Si vacancy near the relaxed Si0.5Ge0.5(001)/SiO2 interface, 8.9 Å into Si0.5Ge0.5 from interface 2, local environment 2 Ge + 2 Si
functional: DFT (r2SCAN)
remark: one site in one model; shallow levels aren't counted
thermodynamically stable charge state for EF at the Si0.5Ge0.5 valence band maximum: 0.00 e
thermodynamically stable charge state at EF = E_CBM in Si0.5Ge0.5: -2 e

a-GaZnO (Ga:Zn = 5:1), O atom (bonded to 2 Ga and 1 Zn; 3.84 Å from the defect) at interstitial H (charge +1; as a hydroxyl; nearest metals Ga at 2.4 Å, Zn at 2.6 Å, Ga at 2.6 Å, Zn at 3.1 Å and Ga at 3.1 Å)
functional: HSE06 on r2SCAN geometries
remark: such values missed their lab check; a learned potential made the glass; includes a lasting rearrangement of the glass
NQCC C_Q for ¹⁷O: 5.84 MHz

adsorbate-free MgO(100), one impact of a neutral 50 eV Ar atom, incident along the normal, on a line that passes 0.62 Å from O at the top and 1.48 Å from Mg at the top, slab at 0 K
functional: PBEsol on r2SCAN geometries
remark: not checked against measurements; one trajectory, not a mean
net energy change of the relaxed slab plus any departed species at rest, relative to the pristine slab and the free projectile: 12.73 eV

amorphous In-Ga-Zn oxide (In:Ga:Zn = 1:3:2), Ga atom (neighbours O at 1.84, 1.84 and 1.87 Å; nearest metal Zn at 2.79 Å; 1.93 Å from the defect) with the most spin in its sphere at an O vacancy with one H 3.9 Å away (charge 0; as H on metal; the missing O was bonded to 2 Ga and 1 Zn; the metals nearest to the vacant site are Zn at 1.4 Å, Ga at 1.9 Å, Ga at 2.3 Å, Zn at 3.1 Å and Zn at 3.7 Å)
functional: HSE06 on r2SCAN geometries
remark: not checked against measurements; a learned potential made the glass; this method's Ga and In couplings were 30 to 70% too small in two measured radicals; the isotropic part lacks core polarization; this form is never the stable one in HSE06
isotropic average Tr(A)/3 of the ⁶⁹Ga hyperfine tensor: 1448 MHz
principal hyperfine parameter Aii(⁶⁹Ga), smallest by absolute value: 1371 MHz
principal ⁶⁹Ga hyperfine coupling constant of intermediate magnitude: 1374 MHz
principal ⁶⁹Ga hyperfine coupling constant of largest magnitude: 1599 MHz

C_i migration along the (101) twin boundary of C54-phase TiSi2, axis convention a < b < c (shortest to longest)
functional: RPBE
remark: not checked against measurements
E_segr vs the same defect in bulk TiSi2 (<0 = bound): -1.01 eV

chlorine-doped rutile GeO2 (P42/mnm), 1.04% O-site substitution, 7.5×10²⁰ cm⁻³, periodic charge-neutral doping, pristine r2SCAN lattice constants, SOC not included
functional: DFT (r2SCAN)
remark: the same calculation in HSE06 missed its lab check
optical effective mass for E ∥ c (pure host, rigid bands, equal electron count): 0.357 m0
optical effective mass perpendicular to the c axis (undoped host, rigid bands, same electron concentration): 0.447 m0

TS for B penetration into the Ni/Si-terminated NiSi(010) surface, axes b < a < c, 1.7 B atoms/nm², between its most stable site up to 2.15 Å deep and that 2.15 to 4.3 Å deep
functional: rev-vdW-DF2
remark: the saddle leads to a state with a displaced host atom
height of B relative to the top atomic plane of the clean surface: -2.60 Å
B–Si nearest-neighbour distance: 2.02 Å
B–Ni nearest-neighbour distance: 2.03 Å
B Bader charge: -0.79 e

indium phosphide, Si_In–H_i pair, charge +1, spin 1/2, about C3v symmetry, nucleus: In with 4 P at 2.55 to 2.56 Å, 6.23 Å from the atom with the most spin, mean of 3 alike
functional: DD-PBE0 on HSE06 geometries
remark: this charge is never the stable one; the isotropic part lacks core polarization
A_iso(¹¹⁵In): 31.4 MHz
axial hyperfine parameter b for indium-115 (with A∥ = a + 2b): 2.06 MHz

gas-phase protonolysis MoO2I2 + (CH3)3CNH2 → MoO2((CH3)3CNH)I + HI
functional: ωB97X-D3(BJ)
Mo–I interatomic distance for the bond that reacts in the first reactant: 2.57 Å
Mayer bond order of the first reactant's reacting molybdenum–iodine bond: 1.12
Mo Hirshfeld charge (first reactant): 0.75 e
length of the reacting H–N bond in the second reactant: 1.02 Å
BO_Mayer(H–N) of the reacting bond in reactant 2: 0.99

HfZrO4 [Pc], Rh on Hf's site, polar orthorhombic phase, Hf and Zr in alternate (001) planes, charge +1, spin 1, about C1 symmetry, nucleus: Zr with 7 O at 2.06 to 2.28 Å, 3.64 Å from the atom with the most spin
functional: DD-PBE0 on HSE06 geometries
remark: not checked against measurements; the sign means little, as η is near 1
quadrupolar coupling constant of ⁹¹Zr: 16.1 MHz

cubic scandia, Ba_Sc, Wyckoff 8a site, 6-fold coordinated by O, mean neighbour distance 2.12 Å
functional: hybrid DFT (HSE06)
remark: not checked against measurements
maximum stable charge state: 1 e
lowest thermodynamically stable charge state: -1 e

reaction Zr(CH3O)* + H* → Zr* + CH3OH* on Si-terminated ZrSi2(021) (axes c < a < b)
functional: harmonic transition-state theory on r2SCAN+rVV10//rev-vdW-DF2
remark: the same calculation in rev-vdW-DF2 missed its lab check on barriers; the path's real top is probably higher; only an estimate, as no saddle converged
log10 k_fwd (s⁻¹ per site, unit coverages) at 200 °C: -13.3
log10 k_fwd (s⁻¹ per site, unit coverages) at 300 °C: -8.5
log10 k_fwd (s⁻¹ per site, unit coverages) at 400 °C: -5.2
300 °C reverse rate constant per site at unit coverages, log10(k/s⁻¹): 11.0

an extra Co atom in organosilicate glass (SiCOH) with CH2 as a quarter of its bridges, charge -1, Fermi level at mid-gap, mean over cells' lowest sites
functional: PBEsol on r2SCAN geometries
remark: not checked against measurements; the glass is a bond-switching model
formation energy in the Co-rich limit (bulk Co reference): 5.13 eV
solution energy relative to an isolated Co atom: -0.69 eV

Si-Si bond oxidation by H2O2 in water (silicon cluster model SiH2(SiH3)-SiH3), extra explicit H2O: 4, etchant: 1 mol/L, reaction type: multistep oxidation
functional: PBE0-D3(BJ)/SMD//B3LYP-D4
remark: this method missed its lab check; the change with temperature is unreliable
base-10 logarithm of the per-bond Eyring rate in s⁻¹ at 80 °C and an etchant concentration of 1 mol L⁻¹: -4.7

α-cristobalite SiO2(101) at a hydroxyl coverage of 4.9 nm⁻² (one OH per silanol Si), reaction O-H* + LaCp3 → O-La(C5H5)2* + CpH (first ligand exchange), lateral cell size 1.63 nm²
functional: HSE06-D3(BJ)//r2SCAN+rVV10
computed band gap of the thin slab before the reaction step (surface states included): 7.75 eV
energy of the slab's highest occupied state with respect to vacuum prior to reaction: -9.20 eV
slab LUMO energy relative to vacuum before the reaction step: -1.44 eV
computed gap between the highest occupied and lowest unoccupied levels of the thin slab at the transition state (surface states included): 4.07 eV
computed thin-slab Eg including surface states after reaction and desorption of any gaseous byproduct: 4.46 eV
vacuum-referenced highest occupied level of the reacted slab once any volatile product has desorbed: -5.98 eV

BN [F-43m], interstitial B, net spin 0 μB at charge +1 and 1 μB at charge 0, in a metastable form at charge +1
functional: DFT (r2SCAN)
remark: such values missed their lab check
reorganisation energy λ for q = +1, starting at the q = 0 equilibrium geometry: 0.76 eV
reorganisation energy λ for q = 0, starting at the q = +1 equilibrium geometry: 2.43 eV